Calculated properties

NiPtF6 (space group R-3, #148) was studied in Meep, on r²SCAN with the gap of HSE06, where its wire-grid extinction ratio at 248 nm equals 11.0 dB and its wire-grid transmittance at 248 nm equals 65 %.

Ti3ON (space group R3c, #161) was studied in Meep, on r²SCAN, where its wire-grid extinction ratio at 248 nm equals 22.2 dB and its wire-grid transmittance at 248 nm equals 45 %.

Ho2AgO4 (space group Cmce, #64) was studied in Meep, on r²SCAN with the gap of HSE06, where its wire-grid extinction ratio at 248 nm equals 4.4 dB and its wire-grid transmittance at 248 nm equals 73 %.

B1 zirconium mononitride was studied in Meep, on r²SCAN, where its wire-grid extinction ratio at 248 nm equals 17.7 dB and its wire-grid transmittance at 248 nm equals 56 %.

Within Meep, on r²SCAN, ordered SiTe0.5Se0.5 (space group R-3m, #166) is found to have a wire-grid extinction ratio at 248 nm of 14.5 dB and a wire-grid transmittance at 248 nm of 44 %.

VOs (space group Pm-3m) was studied in Meep, on r²SCAN, where its wire-grid extinction ratio at 248 nm equals 30.9 dB and its wire-grid transmittance at 248 nm equals 61 %.

YIrSi (space group Pnma, #62) was studied in Meep, on r²SCAN, where its wire-grid extinction ratio at 248 nm equals 31.8 dB and its wire-grid transmittance at 248 nm equals 44 %.

YHf3N4 (space group R-3m, #166) was studied in Meep, on r²SCAN, where its wire-grid extinction ratio at 248 nm equals 16.2 dB and its wire-grid transmittance at 248 nm equals 58 %.

Within Meep, on r²SCAN with the gap of HSE06, Cu2MgSnTe4 (space group I-42m, #121) is found to have a wire-grid extinction ratio at 248 nm of 38.0 dB and a wire-grid transmittance at 248 nm of 43 %.

La3SnTe2 (space group C2/c) was studied in Meep, on r²SCAN+rVV10, where its wire-grid extinction ratio at 248 nm equals 29.2 dB and its wire-grid transmittance at 248 nm equals 45 %.

Within Meep, on r²SCAN+U with the gap of HSE06, LiNiAsO4 (space group Imma, #74) is found to have a wire-grid extinction ratio at 248 nm of 0.6 dB and a wire-grid transmittance at 248 nm of 98 %.

Within Meep, on r²SCAN+U with the gap of HSE06, Mn13Fe11O32 (space group P-1, #2) is found to have a wire-grid extinction ratio at 248 nm of 18.2 dB and a wire-grid transmittance at 248 nm of 53 %.

Ba2AgTeO6 (space group I4/m, #87) was studied in Meep, on r²SCAN with the gap of HSE06, where its wire-grid extinction ratio at 248 nm equals 6.5 dB and its wire-grid transmittance at 248 nm equals 73 %.

Within Meep, on r²SCAN, Sn3Te4 (space group R-3m, #166) is found to have a wire-grid extinction ratio at 248 nm of 15.1 dB and a wire-grid transmittance at 248 nm of 41 %.

Sc2NiSi (space group P21/m) was studied in Meep, on r²SCAN, where its wire-grid extinction ratio at 248 nm equals 27.8 dB and its wire-grid transmittance at 248 nm equals 44 %.

Ag2HgCl5 (space group C2/c) was studied in Meep, on r²SCAN+rVV10 with the gap of HSE06, where its wire-grid extinction ratio at 248 nm equals 4.8 dB and its wire-grid transmittance at 248 nm equals 81 %.

Within Meep, on r²SCAN+U with the gap of HSE06, Na4Ni5O10 (space group P-1, #2) is found to have a wire-grid extinction ratio at 248 nm of 25.9 dB and a wire-grid transmittance at 248 nm of 45 %.

Within Meep, on r²SCAN, Sc6IrZnO (space group F-43m, #216) is found to have a wire-grid extinction ratio at 248 nm of 26.9 dB and a wire-grid transmittance at 248 nm of 46 %.

Within Meep, on r²SCAN, SrMgBi2 (space group I4/mmm, #139) is found to have a wire-grid extinction ratio at 248 nm of 24.8 dB and a wire-grid transmittance at 248 nm of 50 %.

Within Meep, on r²SCAN, TiWRe (space group Cmcm, #63) is found to have a wire-grid extinction ratio at 248 nm of 35.7 dB and a wire-grid transmittance at 248 nm of 54 %.

Y6C2N (space group C2/m, #12) was studied in Meep, on r²SCAN+rVV10, where its wire-grid extinction ratio at 248 nm equals 20.5 dB and its wire-grid transmittance at 248 nm equals 45 %.

Co5Al8 (space group I-43m) was studied in Meep, on r²SCAN, where its wire-grid extinction ratio at 248 nm equals 35.3 dB and its wire-grid transmittance at 248 nm equals 48 %.

Within Meep, on r²SCAN, Ti4CO (space group I41md) is found to have a wire-grid extinction ratio at 248 nm of 27.0 dB and a wire-grid transmittance at 248 nm of 47 %.

ordered PbTe0.5S0.5 (space group R-3m, #166) was studied in Meep, on r²SCAN with the gap of HSE06, where its wire-grid extinction ratio at 248 nm equals 18.4 dB and its wire-grid transmittance at 248 nm equals 48 %.

Ti2CuIn (space group I4/mmm) was studied in Meep, on r²SCAN, where its wire-grid extinction ratio at 248 nm equals 30.9 dB and its wire-grid transmittance at 248 nm equals 46 %.

Cu7Ag (space group Fm-3m) was studied in Meep, on r²SCAN, where its wire-grid extinction ratio at 248 nm equals 21.8 dB and its wire-grid transmittance at 248 nm equals 45 %.

Tm2CdPb3 (space group Cmmm, #65) was studied in Meep, on r²SCAN, where its wire-grid extinction ratio at 248 nm equals 23.9 dB and its wire-grid transmittance at 248 nm equals 49 %.

Cr8Tc (space group R-3, #148) (gap: HSE06, wavelength: 248, period: 100, width: 30, height: 150) was studied in Meep, on r²SCAN, where its wire-grid extinction ratio at 248 nm equals 29.6 dB and its wire-grid transmittance at 248 nm equals 59 %.

Within Meep, on r²SCAN with the gap of HSE06, Sr6Fe(CN2)2N3 (space group P21212, #18) is found to have a wire-grid extinction ratio at 248 nm of 15.2 dB and a wire-grid transmittance at 248 nm of 55 %.

Within Meep, on r²SCAN, ScHfSn (space group P4/nmm) is found to have a wire-grid extinction ratio at 248 nm of 32.8 dB and a wire-grid transmittance at 248 nm of 44 %.

Within Meep, on r²SCAN+U with the gap of HSE06, ferrous titanate (space group Cc, #9) is found to have a wire-grid extinction ratio at 248 nm of 19.9 dB and a wire-grid transmittance at 248 nm of 53 %.

Within Meep, on r²SCAN, Pt3SnBi2 (space group Cmcm) is found to have a wire-grid extinction ratio at 248 nm of 24.2 dB and a wire-grid transmittance at 248 nm of 46 %.